Simulation summary

formula	space group	case	functional	remark	result
macedonite (PTO)	-	Cd substitutional on Ti (Cd_Ti)	DD-RSH-CAM	a further charge may be stable	highest stable charge state 0.00 e; q_min (lowest stable charge state) -2 e
B-tantala	-	Pd substitutional on Ta (Pd_Ta)	DD-RSH-CAM	the carriers may be the host's own; a charge may not be stable; a further charge may be stable	highest stable charge state 3 e
rock-salt PbSe	Fm-3m	Gd on Pb's site	DFT-HSE06	a further charge may be stable; this method missed its lab check	highest stable charge state 1 e; q_min (lowest stable charge state) 0.00 e
cubic MgZn3Se4	P-43m, #215	Br substitutional on Se (Br_Se), an ordered alloy	DFT-HSE06	this method missed its lab check	highest stable charge state 1 e; q_min (lowest stable charge state) 0.00 e
zincblende zinc sulphide	F-43m, #216	interstitial Pd atom (Pd_i)	DD-RSH-CAM	a lower state may be missing; a further charge may be stable; this method missed its lab check	highest stable charge state 2 e; q_min (lowest stable charge state) 0.00 e
tetragonal GaAlSb2	P-4m2, #115	interstitial Cu atom (Cu_i), an ordered alloy	DD-RSH-CAM	a lower state may be missing; this method missed its lab check	highest stable charge state 1 e; q_min (lowest stable charge state) 0.00 e
monoclinic GaAl7N8	Cm, #8	Ag substitutional on Ga (Ag_Ga), an ordered alloy	DFT-HSE06	a further charge may be stable	highest stable charge state 1 e; q_min (lowest stable charge state) -2 e
cubic Ga7AlAs8	F-43m, #216	interstitial Fe atom (Fe_i), an ordered alloy	DD-RSH-CAM	a lower state may be missing; a further charge may be stable; this method missed its lab check	highest stable charge state 2 e; q_min (lowest stable charge state) 0.00 e